Computed values

Calculations on a surface Ru atom (bonded to 6 Al and 4 Ru, and to 2 Cl and Mo of the adsorbate; 0.4 Å above the adsorbate-free surface's top heavy atom) beside intact adsorbed MoOCl4 on bare, unpassivated (110) RuAl (surface coverage 1.00 nm⁻²) with PBEsol ΔSCF on r²SCAN+rVV10 geometries (remark: its lab check passed, but had no case like this; at best metastable, as a reacted form is lower) yield a Ru 3d5/2 core-level shift with respect to the substrate line of 0.52 eV.